alpha-barium pentafluoroaluminate, start: HSE06 / derived from G0W0 from HSE06 / E_g(G0W0) − E_g(HSE06): 2.94 eV